Within HSE06 on r2SCAN geometries, a Ga atom (bonded to 4 O at 1.82 to 1.89 Å) (the 2nd highest in coupling of 3 such) in reduced-density amorphous InGaZnO4 (ρ = 5.24 g cm⁻³) (defect-free, melt-quenched sample 7) (remark: such values missed their lab check; a learned potential made the glass) is found to have a C_Q(⁷¹Ga) of 20.1 MHz. A Ga atom (bonded to 5 O; 3.99 Å from the defect) at an O vacancy holding one H (charge -1; as H on metal; the missing O was bonded to 3 Ga; nearest metals Ga at 1.6 Å, Ga at 1.6 Å, Ga at 2.1 Å, Ga at 3.3 Å and Ga at 3.4 Å) in amorphous Ga2O3 was studied in LAK on r2SCAN geometries (remark: such values missed their lab check; a learned potential made the glass; metals trap two of the electrons, and in HSE06 such forms are almost never as stable as charge +1), where its C_Q(⁷¹Ga) equals 13.7 MHz.